DFT results

Compound, Symmetry, System, Functional, Remark, Result
one phosphorus atom incorporated on the nickel sublattice of NiSi at 1.6 Å below the Ni/Si-terminated (010) face, -, "unit cell with b < a < c, P leaves the site during geometry optimization", rev-vdW-DF2, "a host atom moved far off its site; metastable, as the impurity lies over 1 eV lower away from the site", height of P above the clean surface's top atoms -0.35 Å; displacement of P from the lattice site 1.45 Å; distance from P to the nearest Si 2.24 Å; distance from P to the nearest Ni 2.25 Å; Bader charge of P -0.92 e; largest displacement of a host atom 1.22 Å
an O vacancy with added Cl near the interface of amorphous SiO2 on amorphous InGaZnO4, -, 3.3 Å into the amorphous InGaZnO4 from interface 1, DFT (r2SCAN), one site in one model; includes a wider rearrangement of the stack; a lower structure may be missing; not checked against measurements, "passivation reaction energy (negative if exothermic) exchanging atoms with Cl2 molecules (Fermi level at mid-gap of amorphous InGaZnO4) 0.16 eV; passivation reaction energy (negative if exothermic) from HCl, releasing 1/2 H2 (Fermi level at mid-gap of amorphous InGaZnO4) 1.13 eV"
HCO adsorbed on Cu(111), -, -, rev-vdW-DF2, -, net Bader charge on the adsorbate -0.35 e; work function change on adsorption (one adsorbate per 0.9 nm²) -0.17 eV; highest harmonic wavenumber of the adsorbate 2776 cm-1
A-type lanthana, -, "point defect Mn_La, total spin moment of 1 μB in the +3 charge state and 2 μB in the +2 charge state", hybrid DFT (HSE06), the spin is unsure; may be a broken-symmetry spin state; the host also self-traps holes; such energies were too low in their lab check, vertical photoionization energy (hole release from charge +3) 1.65 eV
bixbyite indium(III) oxide, -, "Zn_In-H_i, charge +1, spin 1/2, on the In site with 6 O at a mean 2.19 Å, about C1 symmetry, nucleus: In with 6 O at 2.14 to 2.21 Å, 2.16 Å from the atom with the most spin", hybrid DFT (HSE06), the isotropic part lacks core polarization, principal ¹¹⁵In hyperfine value (smallest in size) -117 MHz; principal ¹¹⁵In hyperfine value (middle in size) -120 MHz; principal ¹¹⁵In hyperfine value (largest in size) -129 MHz
a free-standing (-101) film of 8 cation layers cut from monoclinic (P21/c) Hf0.5Zr0.5O2, -, "Hf and Zr in alternate planes, with 5 H2O taken up on each face per 35 Å² cell", one-shot HSE06 on r2SCAN+rVV10 orbitals and geometries, not checked against measurements; some molecules are loosely bound and turn easily; sensitive to the arrangement of H; the k-mesh can miss a band edge, ionisation energy (mean of both faces) 7.03 eV; electron affinity (mean of both faces) 1.48 eV; calculated band gap (counting any surface states) 5.56 eV
osmium (Os), P63/mmc, "H diffusing interstitially, without tunneling correction, fastest diffusion direction [001]", RPBE + harmonic transition-state theory on rescaled r2SCAN geometries and vibrations, the same calculation in r2SCAN missed its lab check on activation energies, log10 of the diffusivity in m²/s (100 °C) -13.0; log10 of the diffusivity in m²/s (400 °C) -10.0; log10 of the diffusivity in m²/s (800 °C) -8.6; activation energy of diffusion (Arrhenius slope at 400 °C) 0.49 eV; log10 of the diffusion prefactor D0 in m²/s (400 °C) -6.3
amorphous oxide with a metal composition of In:Ga:Zn = 2:1:1, -, "O atom (bonded to 2 In, 1 Ga and 1 Zn; 3.46 Å from the defect) at an O vacancy (charge +2; the missing O was bonded to 1 In, 1 Ga and 1 Zn; nearest metals Ga at 2.1 Å, Zn at 2.1 Å, In at 2.3 Å, In at 3.7 Å and In at 3.8 Å)", DFT (r2SCAN), "not checked against measurements; a learned potential made the glass; without the cell's charged background, about 0.2 eV higher per unit of positive charge; with the core hole its sign may differ", initial-state O 1s binding-energy shift (relative to its element's mean in the defect-free film) 0.07 eV; initial-state O 1s binding-energy shift (relative to the same atom without the defect) 0.30 eV